Simulation summary

GGA-PBEsol predicts that Na2H2BiI in Pm, monoclinic has a calculated lowest direct band-gap energy E_dir of 1.068 eV.
r²SCAN predicts that a two-dimensional (2D) nanosheet of Ca2CuO2Br2 (+2.4% in-plane biaxial strain) has a density of states within about 0.2 eV of the Fermi energy of 0.135 states/eV per atom, a strain-induced change in total energy of 13.14 meV atom⁻¹ and a mean in-plane stress (σxx + σyy)/2 (negative in compression) of 3.925 N/m.
GGA-PBEsol gives InGaAlP3 in P3m1, trigonal a formation energy per atom of -0.37 eV/atom.
RPBE gives ZrVSiGe in Pm a calculated band gap Eg of 0.00 eV.